r²SCAN with spin-orbit coupling gives α-PbO$_{2}$ (space group Pbcn, #60) a signed inversion gap at the r2SCAN level (positive if normal, negative if inverted) of -0.18 eV. r²SCAN with spin-orbit coupling gives PdOsSc$_{2}$ (space group Fm$\bar{3}$m, #225) a signed inversion gap at the r2SCAN level (positive if normal, negative if inverted) of -0.14 eV. r²SCAN with spin-orbit coupling predicts that ScPtBi (space group F-43m) has a signed inversion gap at the r2SCAN level (positive if normal, negative if inverted) of -0.57 eV. r²SCAN with spin-orbit coupling predicts that Bi$_{2}$Ir (space group P2$_{1}$/c, #14) has a signed inversion gap at the r2SCAN level (positive if normal, negative if inverted) of 0.36 eV. r²SCAN with spin-orbit coupling gives CdMg$_{2}$Te$_{3}$ (space group I$\bar{4}$m2, #119) a signed inversion gap at the r2SCAN level (positive if normal, negative if inverted) of 2.12 eV. r²SCAN with spin-orbit coupling predicts that SnPb$_{3}$Te$_{4}$ (space group Pm$\bar{3}$m, #221) has a signed inversion gap at the r2SCAN level (positive if normal, negative if inverted) of -0.51 eV. r²SCAN with spin-orbit coupling gives alpha-As$_{2}$Te$_{3}$ a signed inversion gap at the r2SCAN level (positive if normal, negative if inverted) of 0.48 eV. r²SCAN with spin-orbit coupling predicts that cubic GaSb has a signed inversion gap at the r2SCAN level (positive if normal, negative if inverted) of 0.30 eV.